{"formula": "Y₄Si₃", "sg": "I-43d", "case": "at 1.5 GPa", "xc": "r²SCAN", "atomic volume [Å³ per atom]": 23.8}
{"formula": "C₁₅H₂₆O₃S", "sg": "P1", "case": "at 0.5 GPa", "xc": "HSE06+D3(BJ)", "theoretical min. direct gap [eV]": 5.820, "hole effective mass (harmonic mean over directions) [mₑ]": 4.035}
{"formula": "AuZnInSe3", "sg": "Cc", "case": "P1 order with 71% unlike pairs", "xc": "HSE", "theoretical energy band gap [eV]": 0.46}
{"formula": "C₂₆H₁₆O₂", "sg": "P2₁/c", "case": "+3% biaxial strain in the (010) plane, other dimensions held", "xc": "r²SCAN+D3(BJ)-ATM", "hole effective mass (harmonic mean over directions) [mₑ]": 2.430, "ΔE vs. the undeformed cell [meV atom⁻¹]": 0.950, "mean in-plane stress σ∥ (positive = tensile) [GPa]": 0.438}
{"formula": "MoAs₂", "sg": "C2/m", "case": "+2.4% biaxial strain in the (001) plane", "observed": "unstrained MoAs2 (C2/m): band gap = 0 eV (a metal, no gap)", "xc": "HSE", "theoretical energy band gap [eV]": 0.00}
{"formula": "AlIn₂PAs₂", "sg": "Pm", "case": "+1% uniaxial strain along [001]", "xc": "HSE", "theoretical min. direct gap [eV]": 1.016}
{"formula": "GaAu₂AsSe₄", "sg": "I-4", "xc": "GGA-PBEsol", "atomic volume [Å³ per atom]": 25.7}
{"formula": "Ag₅V", "sg": "P2/m", "case": "at 6 GPa", "xc": "r²SCAN", "electronic density of states near the Fermi level (within about 0.4 eV) [states/eV per atom]": 0.449, "largest atomic spin magnetic moment [μ_B]": 2.720}
{"formula": "Au2CuAsO4", "sg": "P1", "xc": "HSE", "theoretical energy band gap [eV]": 0.99}
{"formula": "AuPdPt₂Mg₄", "sg": "R-3m", "xc": "SOGGA11", "formation enthalpy [eV/atom]": -0.74}
{"formula": "Ni₅Co₃Si₄", "sg": "P3m1", "xc": "GGA-PBEsol", "remark": "doubtful", "magnetic moment [μB per atom]": 0.01}
{"formula": "lithium niobite (NbLiO₂)", "xc": "HSE", "conduction-band effective mass [mₑ]": 1.67}
{"formula": "Al₅Ni₂RuCo₂", "sg": "P4mm", "xc": "SevenNet-l3i5 (machine-learned potential)", "atomic volume [Å³ per atom]": 12.3}
{"formula": "Sr2ZrPbO6", "sg": "R3", "xc": "GGA-PBEsol", "cell parameter a [Å]": 5.875, "lattice constant c [Å]": 14.27, "mass per unit volume [g cm⁻³]": 6.653, "avg. NN distance rNN [Å]": 2.168}
{"formula": "Co₂Mn₁₃", "sg": "C2/m", "case": "at 5 GPa", "xc": "GGA-PBEsol", "remark": "doubtful", "cell parameter a [Å]": 10.35, "b [Å]": 3.436, "lattice constant c [Å]": 8.798, "mass per unit volume [g cm⁻³]": 9.011, "avg. NN distance rNN [Å]": 2.398, "shortest Co–neighbor distance in the first coordination shell [Å]": 2.406}
{"formula": "Ga₂La", "sg": "P6/mmm", "case": "-2% uniaxial strain along [1-100]", "xc": "GGA-PBEsol", "electronic density of states near the Fermi level (within about 0.2 eV) [states/eV per atom]": 0.592, "average band velocity magnitude at EF [10⁵ m/s]": 4.403, "ΔE vs. the undeformed cell [meV atom⁻¹]": 4.476, "σ_uniaxial (tensile > 0) [GPa]": -3.110}